Task: estimate the optB88-vdW on rev-vdW-DF2 geometries result for an ordered monolayer of the phosphonic acid C2H7O3P (R-PO(OH)2 → RPO3H* + H*, R = ethyl, H* on a surface anion) on Al$_{2}$O$_{3}$(0001) (α phase, clean surface) (grafting density 3.41 molecules/nm², 2 per simulation cell) (remark: not checked against measurements; protons moved, so the layer isn't quite the equation's product; includes a rearrangement of the surface).
Answer: reaction energy per molecule (from the uncoated surface and the gas, negative if favourable) -3.99 eV